Simulation summary

formula; case; method; remark; stable charge with the Fermi level at the VBM of In0.5Ga0.5As [e]; stable charge with the Fermi level at the CBM of In0.5Ga0.5As [e]
missing In atom near the interface of Al₂O₃ on In₀.₅Ga₀.₅As(001) terminated by cations; 0.3 Å into the In0.5Ga0.5As from interface 2, the lower cation-terminated (001) face of In0.5Ga0.5As against Al2O3, at a site bonded to 2 As + 3 O; HSE06 hybrid DFT; "one site in one model; shallow levels aren't counted; the defect moves or rebonds away from this site; includes a wider rearrangement of the stack"; 1; -1